Computed values

Buckingham (force field) run on anatase (titania), +4.5% biaxial strain in the (110) plane finished: ΔE vs. the undeformed cell = 27.19 meV/atom, avg. in-plane stress (+ = tension) = 8.304 GPa